DFT results

compound & space group & method & result \\
\hline
GaLiNaI$_{3}$ & #11 & r2SCAN+rVV10 & nearest-neighbour Li–I distance 2.73 Å; nearest-neighbour Ga–I distance 3.12 Å; nearest-neighbour Na–I distance 3.17 Å \\
Zn$_{4}$AuLa$_{2}$Ge$_{3}$ & #115 & r²SCAN & nearest-neighbour Zn–Ge distance 2.46 Å; nearest-neighbour Au–Zn distance 2.57 Å; nearest-neighbour La–Ge distance 3.30 Å \\
PdNa$_{2}$S$_{8}$O$_{26}$ & #14 & r²SCAN & nearest-neighbour S–O distance 1.41 Å; nearest-neighbour Pd–O distance 2.01 Å; nearest-neighbour Na–O distance 2.38 Å \\
Pt$_{2}$Rh$_{7}$Fe$_{2}$ & #2 & r²SCAN & nearest-neighbour Fe–Rh distance 2.62 Å; nearest-neighbour Fe–Pt distance 2.65 Å; nearest-neighbour Rh–Pt distance 2.65 Å \\
Zn$_{4}$Pd$_{4}$Hf$_{3}$ & #71 & r²SCAN & nearest-neighbour Pd–Zn distance 2.51 Å; closest Hf–Hf contact distance 2.89 Å \\
Au$_{2}$Ni$_{2}$La$_{5}$ & #64 & r²SCAN & closest Ni–Ni contact distance 2.61 Å; nearest-neighbour La–Ni distance 2.79 Å; nearest-neighbour La–Au distance 3.14 Å \\
La3PdSn2 & Pnma & r²SCAN & nearest-neighbour Pd–Sn distance 2.85 Å; nearest-neighbour La–Pd distance 3.12 Å \\
Ra$_{2}$AcRuO$_{6}$ & C2/m, monoclinic & r²SCAN & nearest-neighbour Ru–O distance 1.96 Å; nearest-neighbour Ac–O distance 2.43 Å; nearest-neighbour Ra–O distance 2.92 Å \\
ordered SrIr$_{2}$Sn$_{1.5}$Ge$_{0.5}$ & #115 & r²SCAN & nearest-neighbour Ir–Ge distance 2.59 Å; nearest-neighbour Ir–Sn distance 2.59 Å; nearest-neighbour Sr–Sn distance 3.41 Å \\
Ca$_{7}$Ba$_{5}$ & #25 & r²SCAN & closest Ca–Ca contact distance 3.94 Å; closest Ba–Ba contact distance 4.09 Å; nearest-neighbour Ba–Ca distance 4.10 Å \\
NbTi$_{3}$Hf & #2 & r²SCAN & closest Nb–Nb contact distance 2.69 Å; closest Ti–Ti contact distance 2.74 Å; nearest-neighbour Hf–Ti distance 2.89 Å \\
Rh$_{2}$FeZr$_{5}$ & #55 & r²SCAN & nearest-neighbour Zr–Fe distance 2.31 Å; nearest-neighbour Zr–Rh distance 2.69 Å \\